Simulation summary

The (102) surface plane of ordered CdTe$_{0.25}$Se$_{0.75}$ in I$\bar{4}$2m was studied in r²SCAN, where its ionization energy equals 5.8 eV.

Within rev-vdW-DF2, TeS2 in P-3 is found to have a volume of 25 Å³/atom.

LiGa2AsS2 in I-4m2 was studied in r2SCAN+rVV10, where its shear modulus equals 30 GPa and its Young's modulus equals 77 GPa.

petedunnite (CaZnSi2O6) in C2/c was studied in HSE06, where its calculated band gap equals 6.2 eV.

breithauptite (NiSb) (temperature: 1300, phases: crystal) was studied in r²SCAN, where its volume of the crystal at 1300 K, by ab initio dynamics equals 18.19 Å³ per atom.

Within r²SCAN, the (010) surface plane of Be$_{2}$GaPN$_{4}$ in Pc is found to have a surface energy of 1.8 J/m2.

Within r²SCAN, In$_{3}$GeO$_{6}$ in Cmc2$_{1}$ is found to have a formation energy of -1.7 eV/atom.

Within r²SCAN, the (10$\bar{1}$3) surface plane of LaPaNi$_{2}$Si$_{2}$ in P$\bar{3}$m1 (spin-unpolarized) is found to have a surface energy of 1.4 J/m2.

Gd3Be4ScAl4O16 in Pm was studied in r²SCAN, where its density equals 5.24 g/cm³, its energy above competing phases equals 76 meV/atom and its cohesive energy equals 6.59 eV/atom.

Within r²SCAN, a (105) slab of NdNi2Si2 (neodymium nickel silicide) in I4/mmm (spin polarisation off) is found to have a surface energy of 1.6 J/m2.

Within r²SCAN, KNaCaNbAs$_{3}$ in Pnma is found to have a formation energy of -0.8 eV/atom.

MgSbTe$_{2}$I in R$\bar{3}$m was studied in rev-vdW-DF2, where its density equals 5.43 g/cm³ and its energy above competing phases equals 13 meV/atom.

YFeGe$_{2}$O$_{7}$ in P2$_{1}$/c was studied in r2SCAN+U, where its formation energy equals -2.4 eV/atom.

Li3Ag2Sc3In2O10 in P-3m1 was studied in r²SCAN, where its energy above competing phases equals 37 meV/atom.

Experiment gives KVO3 (Pbcm) a density of 2.848 g/cm³ (orthorhombic, calculated from measured cell, X-ray density). KVO$_{3}$ in Pbcm was studied in r²SCAN, where its density equals 2.93 g/cm³, its energy above competing phases equals -19 meV/atom and its cohesive energy equals 5.35 eV/atom.

Within r2SCANh, ZnBeS$_{2}$ in R3m is found to have a volume of 17 Å³/atom.

Ba2OTe in P4/nmm was studied in r2SCAN+rVV10, where its density equals 5.48 g/cm³, its energy above competing phases equals -47 meV/atom and its cohesive energy equals 4.97 eV/atom.

Lu$_{9}$V$_{6}$C$_{14}$ in C2/m was studied in r²SCAN, where its shear modulus equals 130 GPa and its Young's modulus equals 312 GPa.

Na$_{2}$CuSbS$_{4}$ in I$\bar{4}$ was studied in HSE06, where its calculated least direct gap equals 2.11 eV, its calculated band gap with spin-orbit coupling equals 2.11 eV, its density equals 3.02 g/cm³ and its energy above competing phases equals 9 meV/atom.

Within r²SCAN, the (10$\bar{1}$1) surface plane of Re$_{2}$C in P6$_{3}$/mmc is found to have a work function of 5.1 eV.

ZnAl2P2S in Pmn21 was studied in HSE06 with spin-orbit coupling where it matters, averaged at 300 K, where its mean hole mass in HSE06 equals 0.49 mₑ.

Within r²SCAN, Sc$_{4}$As$_{3}$Se in P$\bar{6}$m2 is found to have a formation energy of -1.7 eV/atom.

PdIn$_{2}$O$_{4}$ in P2$_{1}$/c was studied in r2SCAN+rVV10, where its net magnetic moment equals 0.0 μB/atom.

Within HSE06, ordered Sn$_{0.1}$Si$_{0.9}$ in I$\bar{4}$ is found to have a calculated least direct gap of 1.75 eV and a calculated band gap with spin-orbit coupling of 1.08 eV.

α-quartz GeO$_{2}$ was studied in r²SCAN (remark: with most of the surface rearranged), where its elongation of the equilibrium shape equals 1 and its sphericity of the equilibrium shape equals 0.91.

Sr$_{2}$Th$_{2}$GeSe$_{3}$ in I4/mmm was studied in r²SCAN, where its bulk modulus equals 71 GPa.

Within r2SCAN+rVV10, Na$_{4}$Ag$_{2}$Se in I$\bar{4}$2d is found to have a net magnetic moment of 0.0 μB/atom.

The (201) surface plane of PtCu in P4/mmm was studied in r²SCAN, where its surface energy equals 1.9 J/m2.

LiY7Ni7TiF40 in P1 was studied in r2SCAN+U, where its formation energy equals -3.5 eV/atom.

The (100) surface plane of MgAl$_{2}$O$_{4}$ spinel was studied in HSE06, as a correction to r2SCAN, where its electron affinity by HSE06 equals 0.26 eV and its ionisation energy by HSE06 equals 7.47 eV.

Within r²SCAN, V$_{5}$S$_{9}$ in C2/m is found to have a shear modulus of 35 GPa and a Young's modulus of 85 GPa.

Within HSE06, PbSn$_{2}$I$_{6}$ in P$\bar{3}$1m is found to have a formation energy of -0.6 eV/atom.